| formula | space group | case | theory | remark | result |
|---|---|---|---|---|---|
| huntite-type LaFe3B4O12 | - | - | PBEsol+SOC | not the ground state | maximum site-projected spin moment 4.054 Bohr magnetons; largest orbital moment magnitude on any atom 0.019 Bohr magnetons |
| Cu2Ti3O8 | C2/m | - | r²SCAN+D3(BJ)-ATM | not the ground state | maximum site-projected spin moment 0.682 Bohr magnetons |
| LaPd2F8 | C2/m | Ni atom occupying a Pd lattice site (Ni_{Pd}), sublattice concentration 1/6 | hybrid DFT (HSE06) | - | maximum site-projected spin moment 1.774 Bohr magnetons |
| MnS2 | P-3m1 | sheet, 1 layer | HSE03 | - | maximum site-projected spin moment 3.416 Bohr magnetons |